Ca2PN3 [Cmc21] | DFT (r2SCAN) (remark: doubtful) | electron effective mass 0.81 m_e
beta-cristobalite-type GeO2 [I-42d] | hybrid DFT (HSE06) | electron effective mass 0.48 m_e
ZnCd5SeSTe4 [P3m1], 1 + 1 superlattice | DFT (r2SCAN) | electron effective mass 0.11 m_e
InCl [Fm-3m] | HISS | electron effective mass 0.31 m_e
Ba2AlGaSn2H2 [P3m1], 2 + 2 superlattice | DFT (PBEsol) (remark: doubtful) | electron effective mass 0.08 m_e
chalcopyrite AgInS2 [I-42d] | HLE17 | electron effective mass 0.22 m_e
CaPbTl2Se2Br2 [R3m], 1 + 1 superlattice | DFT (LDA) | electron effective mass 0.52 m_e
PbMgSeTe [P63mc] | GLLB-SC (remark: doubtful) | electron effective mass 0.38 m_e
MgCdS2 [I-42d] | DFT (r2SCAN) | electron effective mass 0.24 m_e
Sc2AlGaN4 [Pm], 1 + 1 superlattice | DFT (LDA) | electron effective mass 0.35 m_e
InBr [Fm-3m] | DFT (r2SCAN) | electron effective mass 0.25 m_e
SnPbO2 [Pmn21], 2 + 2 superlattice | r²SCAN+rVV10 | electron effective mass 0.37 m_e
ScSeF [P4/nmm] | DFT (r2SCAN) | electron effective mass 0.51 m_e
Na2SrCaSb2 [P-4m2], 1 + 1 superlattice | DFT (r2SCAN) (remark: doubtful) | electron effective mass 0.60 m_e
2H-CuAlO2 | DFT (r2SCAN) | electron effective mass 0.72 m_e
MgGeSbAs [I212121], 1 + 1 superlattice | GLLB-SC | electron effective mass 0.09 m_e
SrSbO2Cl [P21/m] | hybrid DFT (HSE06) | electron effective mass 0.89 m_e
SnPbMg2Se2Te2 [P3m1], 1 + 1 superlattice | DFT (r2SCAN) (remark: doubtful) | electron effective mass 0.36 m_e
4H-SnS2 | HSE06+D3 | electron effective mass 0.41 m_e
ZnCdC2N4 [R-3m], 1 + 1 superlattice | DFT (r2SCAN) | electron effective mass 0.68 m_e
Ga2AlInSe2S2 [P3m1], 1 + 1 superlattice | MGGAC | electron effective mass 0.72 m_e
SiGeSe2S2 [P21], 2 + 2 superlattice | vdW-DF-C09 | electron effective mass 1.13 m_e
Ag2ScAlO4 [P2/m], 3 + 3 superlattice | AK13 | electron effective mass 0.60 m_e
Mg2Zn2SSe3 [Cm] | HLE16 | electron effective mass 0.24 m_e
Lu2H2ClI3 [P3m1] | r²SCAN+D3(BJ) | electron effective mass 0.78 m_e
CsKRbAu3As2 [R3m], 1 + 1 superlattice | OFR2 (remark: doubtful) | electron effective mass 0.33 m_e
AlNbO4 [Fd-3m] | BLYP (remark: doubtful) | electron effective mass 2.22 m_e
ZnSiSbAs [Pc], 2 + 2 superlattice | hybrid DFT (HSE06) (remark: doubtful) | electron effective mass 0.13 m_e
delafossite AgAlO2 [R-3m] | r²SCAN+D3(BJ) | electron effective mass 0.52 m_e
BaSrCd2Bi2H2 [P4mm], 1 + 1 superlattice | r²SCAN+D4 | electron effective mass 0.18 m_e
Pb3SnTe4 [C2/m] | DFT (PBEsol) (remark: doubtful) | electron effective mass 0.12 m_e
Ag4SiGeS2Te4 [Cm], 1 + 1 superlattice | DFT (r2SCAN) (remark: doubtful: the gap is so narrow that the bands may be inverted) | electron effective mass 0.14 m_e